Calculated properties

compound & space group & case & method & remark & result \\
\hline
CaMg3 & I4/mmm & on the lattice of CaAg3 & PBEsol & - & electronic DOS in a window of about ±0.2 eV centered on the Fermi energy 0.653 states/eV per atom; mean magnitude of the group velocity on the Fermi surface 5.501 10⁵ m/s \\
triclinic LiGaMo2O8 & P-1 & -3.6% equibiaxial strain in (010), other strain components zero & PBEsol & - & softest optical mode frequency at q = 0 (negative if unstable) 85.13 cm^-1; average ε_∞ 4.101; zero-frequency electronic refractive index (directional average) 2.025 \\
pre-perovskite PbTiO3 & - & biaxial ε_∥ = +2%, (001) plane & CHGNet 0.3.0 (machine-learned potential) & - & strain-induced change in total energy 1.936 meV atom⁻¹; mean in-plane stress (negative in compression) 0.962 GPa \\
VHfZrNbO8 & I-4 & at 4.5 GPa & HSEsol & - & calculated electronic band gap 2.5 eV \\
pyrochlore Lu2Ti2O7 & Fd-3m & biaxial ε_∥ = -3%, (001) plane & HSE06 & - & calculated electronic band gap 3.9 eV \\
rhombohedral NaInH4 & R-3m & - & PBE & - & volume per atom 12 Å³ per atom \\
SnGeO2 & - & two-dimensional structure, +2.4% uniaxial strain along the shortest lattice vector, other dimensions fixed & PBE & - & strain-induced change in total energy 1.747 meV atom⁻¹; σ_2D (uniaxial, tensile positive) 0.772 N/m \\
trigonal Ti5HfCN5 & P3m1 & - & PET-OMAD-S (machine-learned potential) & without LO-TO splitting & highest optical phonon frequency at Γ 677 cm^-1 \\